{"formula": "Sb2S3", "sg": "C2/m", "case": "at 300 K", "xc": "r²SCAN+rVV10", "frequency below which heat is carried in 100 nm grains (50%) [cm-1]": 44, "frequency below which heat is carried in 100 nm grains (90%) [cm-1]": 117}
{"formula": "KSrPuF6", "sg": "P-31c", "xc": "r2SCAN", "formation energy [eV per atom]": -3.8}
{"formula": "Li3LaAs2", "sg": "P-3m1", "case": "at 600 K", "xc": "r2SCAN", "frequency below which heat is carried in 100 nm grains (50%) [cm-1]": 61, "frequency below which heat is carried in 100 nm grains (90%) [cm-1]": 134}
{"formula": "maricite-type AgMgVO4", "case": "holes", "xc": "HSE06+SOC", "Seebeck coefficient at 900 K (doping 1e+18 per cm³) [μV/K]": 854, "Seebeck coefficient at 900 K (doping 1e+19 per cm³) [μV/K]": 656, "Seebeck coefficient at 900 K (doping 1e+20 per cm³) [μV/K]": 457, "Seebeck coefficient at 900 K (doping 1e+21 per cm³) [μV/K]": 259}
{"formula": "Na2GdCl5", "sg": "Pnma", "xc": "r2SCAN", "nearest neighbours (Gd–Cl) [Å]": 2.70, "nearest neighbours (Na–Cl) [Å]": 2.94}
{"formula": "AgCu2PSe4", "sg": "I-42m, No. 121", "case": "T = 300 K", "xc": "r2SCAN", "lattice thermal conductivity within one 100 nm grain (a) [W/(m K)]": 0.66, "lattice thermal conductivity within one 100 nm grain (b) [W/(m K)]": 0.66, "lattice thermal conductivity within one 100 nm grain (c) [W/(m K)]": 0.46}
{"formula": "CoMn2O6", "sg": "C2/m, No. 12", "case": "T = 600 K", "xc": "r²SCAN+U+rVV10", "median speed (heat carriers along the worst direction) [km/s]": 1.7, "median lifetime (heat carriers along the worst direction) [ps]": 19}
{"formula": "Ag6TaF12", "sg": "R-3", "xc": "r2SCAN", "mean phonon frequency [cm-1]": 190, "Debye temperature of the mean phonon frequency [K]": 365, "widest phonon gap [cm-1]": 185, "zero point energy [meV/atom]": 35.4, "isochoric specific heat at 298 K [J/(g K)]": 0.406}
{"formula": "BaSiTeO6", "sg": "P-31c, No. 163", "case": "T = 600 K", "xc": "r2SCAN", "lattice thermal conductivity [W/(m K)]": 4.2, "isotopically pure lattice thermal conductivity [W/(m K)]": 4.2, "lattice thermal conductivity in 100 nm grains [W/(m K)]": 3.4, "lattice thermal diffusivity [mm²/s]": 1.6, "isochoric heat capacity [MJ/(m³ K)]": 2.67, "heat capacity weighted anharmonic linewidth percent of frequency": 2.4}
{"formula": "CaB2N2H10", "sg": "C2, No. 5", "xc": "r²SCAN+rVV10 and r²SCAN", "largest longitudinal e [C/m²]": 0.43, "largest longitudinal d [pC/N]": 15.3, "size of hydrostatic d [pC/N]": 7.6, "largest longitudinal g [mV m/N]": 259, "largest thickness coupling k2 [%]": 9.1, "largest shear thickness coupling k2 [%]": 8.9}
{"formula": "NbNiGa", "sg": "F-43m, No. 216", "xc": "r2SCAN", "strongest infrared line [cm-1]": 271, "strongest infrared line's intensity [km/mol]": 1512, "total infrared intensity [km/mol]": 1529, "highest polar longitudinal frequency [cm-1]": 304}
{"formula": "Bi2Te3", "sg": "R3m, No. 160", "case": "holes", "xc": "r²SCAN+SOC", "remark": "The undoped crystal's own electrons and holes change the coefficient by 10 μV/K or more up to 10¹⁸ per cm³ at 300 K, up to 10²⁰ at 600 K and up to 10²⁰ at 900 K, and the second set's often at heavier doping and lower temperature too. Those values, of which some even have their sign reversed, hang on the gap, and on giving electrons and holes the same relaxation time. r2SCAN usually makes a gap too narrow. HSE06 gives these bands a gap of 0.25 eV", "highest power factor over relaxation time (with a coefficient of at least 100 microvolt per K, 300 K) [×10¹⁰ W/(m K² s)]": 11}
{"formula": "CrNb2S6", "sg": "C2/m, No. 12", "xc": "r²SCAN+rVV10", "highest phonon frequency [cm-1]": 410, "mean phonon frequency [cm-1]": 235, "Debye temperature of the mean phonon frequency [K]": 451, "widest phonon gap [cm-1]": 0, "zero point energy [meV/atom]": 43.7, "isochoric specific heat at 298 K [J/(g K)]": 0.462}
{"formula": "Nd2Mo2O7", "sg": "I4_1/a, No. 88", "xc": "r²SCAN+U", "percent change of axes for 1 percent of volume (a)": 0.33, "percent change of axes for 1 percent of volume (c)": 0.34}
{"formula": "Na2CeCdO4", "sg": "P2/m", "xc": "r2SCAN", "vibrational free energy (50 K) [meV/atom]": 46, "vibrational free energy (100 K) [meV/atom]": 44, "vibrational free energy (200 K) [meV/atom]": 31, "vibrational free energy (298 K) [meV/atom]": 8, "vibrational free energy (600 K) [meV/atom]": -100, "vibrational free energy (1000 K) [meV/atom]": -302}
{"formula": "vacancy-ordered double perovskite Cs2TiCl6", "xc": "r²SCAN and r²SCAN+rVV10", "static dielectric constant": 6}